First-principles data

When solid Pd(C8H11O2)2 (C8H11O2 has SMILES CC(=O)C1=C([O-])CCCC1) (molecular crystal, space group Pbca, 4 formula units per primitive cell) is calculated with rev-vdW-DF2, the lowest optical phonon wavenumber at Γ is 32 cm-1.